- Sb₄SeTe₅ (space group P2/m): MACE-MPA-0+D3(BJ) (machine-learned potential) G_VRH 17.59 GPa, VRH Young's modulus 45.31 GPa, ν (Hill average) 0.288
- SnVS₄ (space group P2/m), 2D slab, 1-layer: LDA (remark: doubtful: it includes the strain energy of another functional's geometry) formation enthalpy -0.67 eV/atom
- SiGe₃(11-20) surface (space group R3m), 6.0 Å thick hydrogen-passivated film: GGA-PBE ionisation energy 4.70 eV
- Pd₂CaAs₂(1 0 0) surface (space group I4/mmm), thickness t = 6.4 Å: r²SCAN (remark: doubtful) electron work function 4.01 eV